Calculated properties

Calculations on a 2D form of CdHgZn2Cl8 with PBE+D4+U yield an ionization potential of 7.56 eV.